Crystal & Space group & Theory & Colour parameter L* & a* coordinate in CIELAB color space & Color parameter b* & Chroma C* \\
\hline
CoIrSi$_2$Y & I$\bar{4}$m2, tetragonal & r2SCAN & 72 & 11 & -1 & 11 \\
CoNiRhV & Pmmm, orthorhombic & r2SCAN & 87 & -1 & 0.00 & 1 \\
Cu$_3$Ga$_3$Ti$_2$ & Pmmm, orthorhombic & r2SCAN & 72 & 1 & 0.00 & 1 \\
YNi2CuGa4 & R-3m & r2SCAN & 72 & 3 & -2 & 4 \\
Au$_4$Ba$_3$Cu$_2$ & C2/m, monoclinic & r2SCAN & 73 & 4 & 5 & 7 \\
GaPtSr & P6$_3$/mmc, hexagonal & r2SCAN & 78 & -6 & 0.00 & 6 \\
S$_{16}$SrTi$_8$ & P$\bar{3}$m1, trigonal & r2SCAN+rVV10 & 68 & -6 & 18 & 19 \\
CaGe$_3$Rh$_6$Sb & P$\bar{6}$m2, hexagonal & r2SCAN & 77 & 2 & 3 & 4 \\
BaCa6Mg & R-3m & r2SCAN & 87 & 0.00 & 4 & 5 \\
BaTiSeS2 & C2221 & r2SCAN & 63 & 1 & 4 & 5 \\
AgAu$_6$Sn$_2$ & C2/m, monoclinic & r2SCAN & 88 & -1 & 5 & 5 \\
AlLaMgPt$_2$ & I$\bar{4}$m2, tetragonal & r2SCAN & 79 & 2 & 19 & 19 \\
PRhTa & Pnma, orthorhombic & r2SCAN & 77 & 1 & 2 & 3 \\
Mg$_3$Zn$_4$ & P6$_3$/m, hexagonal & r2SCAN & 94 & 0.00 & 0.00 & 0.00 \\
La6P5Se & C2/m & r2SCAN+rVV10 & 62 & 1 & 3 & 3 \\
AuZn & P2/m, monoclinic & r2SCAN & 85 & 2 & -1 & 2 \\